Calculated properties

GdB$_{2}$C$_{2}$ [P4/mbm, No. 127]
functional: DFT-r2SCAN
Gd-5d N(E$_{F}$) per eV per Gd atom: 0.43
Gd-4f N(E$_{F}$) per eV per Gd atom: 0.067
B-2p N(E$_{F}$) per eV per B atom: 0.098
C-2p N(E$_{F}$) per eV per C atom: 0.051

BaZnP [C2/m, No. 12]
functional: r²SCAN+rVV10
Ba-5d N(E$_{F}$) per eV per Ba atom: 0.25
Zn-3d N(E$_{F}$) per eV per Zn atom: 0.003
P-3p N(E$_{F}$) per eV per P atom: 0.063